According to DFT (r2SCAN), CaBi6O4(PO4)4 (space group P-1, no. 2) has an electron occupation of the 6s subshell per bismuth atom of 1.8, a band center ε_6s − E_VBM of occupied Bi states of -7.79 eV, an electron occupation of the 6p subshell per bismuth atom of 1.3, a band center ε_6p − E_VBM of occupied Bi states of -3.64 eV, an electron occupation of the 3p subshell per phosphorus atom of 1.0 and a band center ε_3p − E_VBM of occupied P states of -5.02 eV. According to r2SCAN+rVV10, C16H23N3O5 (space group P1, no. 1) has an electron occupation of the 2p subshell per carbon atom of 2.7, a band center ε_2p − E_VBM of occupied C states of -5.40 eV, an electron occupation of the 1s subshell per hydrogen atom of 0.6, a band center ε_1s − E_VBM of occupied H states of -5.75 eV, an electron occupation of the 2p subshell per oxygen atom of 4.5 and a band center ε_2p − E_VBM of occupied O states of -4.13 eV. At the r2SCAN+rVV10 level, K3CeY2S6 (space group C2/m) shows an electron occupation of the 3p subshell per potassium atom of 6.0, a band center ε_3p − E_VBM of occupied K states of -14.57 eV, an electron occupation of the 5d subshell per cerium atom of 1.7, an electron occupation of the 4f subshell per cerium atom of 1.2, a band center ε_4f − E_VBM of occupied Ce states of -0.30 eV and an electron occupation of the 4d subshell per yttrium atom of 1.7. According to DFT (r2SCAN), Ca5Au6Zn (space group Immm) has an electron occupation of the 5d subshell per gold atom of 9.8, a DOS-weighted average of E − E_F over occupied Au 5d states of -4.74 eV, an electron occupation of the 3d subshell per zinc atom of 10 and a DOS-weighted average of E − E_F over occupied Zn 3d states of -7.45 eV. According to DFT (r2SCAN), yttrium zinc aluminum germanide (YZnAlGe2) (space group P3m1, no. 156) has an electron occupation of the 4s subshell per germanium atom of 1.4, a DOS-weighted average of E − E_F over occupied Ge 4s states of -9.24 eV, an electron occupation of the 4p subshell per germanium atom of 3.5 and a DOS-weighted average of E − E_F over occupied Ge 4p states of -3.07 eV. At the r2SCAN+rVV10 level, thallium mercury oxide (Tl2HgO2) (space group P21/c, no. 14) shows an electron occupation of the 2p subshell per oxygen atom of 5.0 and a band center ε_2p − E_VBM of occupied O states of -2.66 eV. At the DFT (r2SCAN) level, intermetallic BaPt2InGa (space group P4/nmm, no. 129) shows an electron occupation of the 5p subshell per barium atom of 5.9, a DOS-weighted average of E − E_F over occupied Ba 5p states of -13.35 eV, an electron occupation of the 5d subshell per platinum atom of 9.1, a DOS-weighted average of E − E_F over occupied Pt 5d states of -3.15 eV, an electron occupation of the 5s subshell per indium atom of 1.3 and a DOS-weighted average of E − E_F over occupied In 5s states of -5.55 eV. At the DFT (r2SCAN) level, Fe2AlSi (space group P4/mmm) shows an electron occupation of the 3d subshell per iron atom of 7.2, a DOS-weighted average of E − E_F over occupied Fe 3d states of -1.59 eV, an electron occupation of the 3p subshell per aluminum atom of 2.3, a DOS-weighted average of E − E_F over occupied Al 3p states of -4.27 eV, an electron occupation of the 3p subshell per silicon atom of 2.8 and a DOS-weighted average of E − E_F over occupied Si 3p states of -4.97 eV. At the DFT (r2SCAN) level, intermetallic Zn3In (space group Cmcm, no. 63) shows an electron occupation of the 3d subshell per zinc atom of 10, a DOS-weighted average of E − E_F over occupied Zn 3d states of -7.90 eV, an electron occupation of the 5s subshell per indium atom of 1.6, a DOS-weighted average of E − E_F over occupied In 5s states of -5.29 eV, an electron occupation of the 5p subshell per indium atom of 2.7 and a DOS-weighted average of E − E_F over occupied In 5p states of -3.71 eV. At the DFT (r2SCAN) level, intermetallic Sc3Pd2PtIn3 (space group P-62m, no. 189) shows an electron occupation of the 3d subshell per scandium atom of 1.7, a DOS-weighted average of E − E_F over occupied Sc 3d states of -1.93 eV, an electron occupation of the 4d subshell per palladium atom of 9.3, a DOS-weighted average of E − E_F over occupied Pd 4d states of -3.36 eV, an electron occupation of the 5d subshell per platinum atom of 9.0 and a DOS-weighted average of E − E_F over occupied Pt 5d states of -3.49 eV. According to DFT (r2SCAN), Gd4NS3Cl3 (space group P63mc, no. 186) has an electron occupation of the 3p subshell per sulfur atom of 4.7, a band center ε_3p − E_VBM of occupied S states of -1.46 eV, an electron occupation of the 3p subshell per chlorine atom of 5.4 and a band center ε_3p − E_VBM of occupied Cl states of -3.48 eV. According to DFT (r2SCAN), lanthanum titanium tantalum nitride (La2TiTaN5) (space group Cmc21, no. 36) has an electron occupation of the 5d subshell per tantalum atom of 2.7, a band center ε_5d − E_VBM of occupied Ta states of -3.42 eV, an electron occupation of the 2p subshell per nitrogen atom of 4.0 and a band center ε_2p − E_VBM of occupied N states of -2.39 eV.